We ran GGA-PBEsol on NaNbS3 (R-3) and found that its direction-averaged hole mass m_h (harmonic mean) is 0.863 m_e, its Voigt–Reuss–Hill shear modulus is 14.56 GPa, its Hill-averaged Young's modulus is 38.21 GPa, its C11 is 83.21 GPa and its C12 is 45.58 GPa.

We ran r2SCAN meta-GGA on ScAgS2 (P-421m) and found that its direction-averaged hole mass m_h (harmonic mean) is 0.600 m_e.

When CuHg2GaSe3S (Cm) is calculated with HSE06 hybrid DFT, the direction-averaged hole mass m_h (harmonic mean) is 0.183 m_e.

When Na2AgAsSe4 (I-4) is calculated with GGA-PBEsol, the direction-averaged hole mass m_h (harmonic mean) is 1.548 m_e, the C11 is 47.19 GPa, the C12 is 27.31 GPa, the C13 is 19.05 GPa and the C33 is 26.61 GPa.

When LiHg2AlSe4 (I-4) is calculated with WC, the direction-averaged hole mass m_h (harmonic mean) is 0.319 m_e.

When ordered Sn0.75Si0.25O2 (R-3) is calculated with GGA-PBEsol, the direction-averaged hole mass m_h (harmonic mean) is 2.203 m_e, the Voigt–Reuss–Hill shear modulus is 116.4 GPa, the Hill-averaged Young's modulus is 299.5 GPa, the C11 is 417.6 GPa and the C12 is 175.3 GPa.

We ran rSCAN on InAl2NP2 (P3m1) and found that its direction-averaged hole mass m_h (harmonic mean) is 0.304 m_e.

When Sb2S2Te (R3m) is calculated with TM, the direction-averaged hole mass m_h (harmonic mean) is 0.252 m_e.

We ran r²SCAN+SOC on Na3VS3Se (R3m) (remark: doubtful) and found that its direction-averaged hole mass m_h (harmonic mean) is 4.916 m_e.

We ran r2SCAN meta-GGA on SrPb2Te3 (P-3m1) and found that its direction-averaged hole mass m_h (harmonic mean) is 0.268 m_e.

When AgAlSiS4 (I-4) is calculated with r2SCAN meta-GGA, the direction-averaged hole mass m_h (harmonic mean) is 1.511 m_e.

When Zn3PI3 (Pm) is calculated with r2SCAN meta-GGA, the direction-averaged hole mass m_h (harmonic mean) is 0.896 m_e.

We ran r²SCAN+D3(BJ)+SOC on Na3H2F (P-3m1) (remark: doubtful) and found that its direction-averaged hole mass m_h (harmonic mean) is 2.332 m_e.

When calcium metatantalate (CaTa2O6) (P4/mmm) is calculated with r2SCAN meta-GGA (remark: doubtful), the direction-averaged hole mass m_h (harmonic mean) is 1.492 m_e.

When Ag2CdSiTe4 (I-42m) is calculated with GGA-PBEsol (remark: doubtful: the gap is so narrow that the bands may be inverted), the direction-averaged hole mass m_h (harmonic mean) is 0.091 m_e.

When Cs2PtP2 (Cmcm) is calculated with SCAN (remark: doubtful), the direction-averaged hole mass m_h (harmonic mean) is 0.687 m_e.

We ran HISS+SOC on Ca3MgPAsI2 (Pm) and found that its direction-averaged hole mass m_h (harmonic mean) is 0.570 m_e and its ΔH_mix relative to Ca4PAsI2 (P2/m) and Mg4PAsI2 (P2/m) is -20.53 meV atom⁻¹.

We ran r²SCAN+D3(BJ)+SOC on Cs3H2F (P-3m1) and found that its direction-averaged hole mass m_h (harmonic mean) is 1.628 m_e.

We ran GGA-PBEsol on BaSrO4 (Pmmm) (1 + 1 superlattice) (remark: doubtful) and found that its direction-averaged hole mass m_h (harmonic mean) is 0.942 m_e.

We ran GGA-PBEsol on KAgTe (P4/nmm) and found that its direction-averaged hole mass m_h (harmonic mean) is 0.294 m_e, its Voigt–Reuss–Hill shear modulus is 12.04 GPa, its Hill-averaged Young's modulus is 31.31 GPa, its C11 is 52.68 GPa and its C12 is 8.28 GPa.

We ran HISS on RbSnInBr5Cl (P1) (remark: doubtful: the cells may differ in a second way, such as a distortion that only some of them made, so their differences needn't come from the stated change) and found that its direction-averaged hole mass m_h (harmonic mean) is 3.217 m_e and its maximum zone-centre vibrational frequency of the computational cell is 258.5 cm-1.

We ran r2SCAN meta-GGA on ordered Hg0.2Zn0.8Se0.2Te0.8 (R3m) and found that its direction-averaged hole mass m_h (harmonic mean) is 0.192 m_e.

When Ba2PbS3 (P-3m1) is calculated with HSE06 hybrid DFT (remark: doubtful), the direction-averaged hole mass m_h (harmonic mean) is 0.543 m_e.

We ran r2SCAN meta-GGA on BaBe2PAs (I4mm) and found that its direction-averaged hole mass m_h (harmonic mean) is 0.201 m_e.

When SrLa2TiO6 (R-3) is calculated with r2SCAN meta-GGA, the direction-averaged hole mass m_h (harmonic mean) is 1.566 m_e.

We ran N12 on CsRbPdH2 (R3m) and found that its direction-averaged hole mass m_h (harmonic mean) is 3.214 m_e.

We ran r2SCAN meta-GGA on ordered Mg0.2Cd0.2Zn0.6O (Imm2) and found that its direction-averaged hole mass m_h (harmonic mean) is 0.712 m_e.

We ran rSCAN on YRhH6 (R-3m) and found that its direction-averaged hole mass m_h (harmonic mean) is 0.263 m_e.

We ran r2SCAN meta-GGA on InGa3Al2N6 (Pmm2) and found that its direction-averaged hole mass m_h (harmonic mean) is 0.658 m_e.

When SnPbHgO2Cl2 (Cm) is calculated with r2SCAN meta-GGA, the direction-averaged hole mass m_h (harmonic mean) is 1.230 m_e and the maximum zone-centre vibrational frequency of the computational cell is 524.6 cm-1.

When Cs2HgGeSe4 (I-42m) is calculated with r2SCAN meta-GGA, the direction-averaged hole mass m_h (harmonic mean) is 0.766 m_e and the maximum zone-centre vibrational frequency of the computational cell is 266.1 cm-1.

We ran r²SCAN-L on MgLa2HfO6 (R-3) and found that its direction-averaged hole mass m_h (harmonic mean) is 1.156 m_e.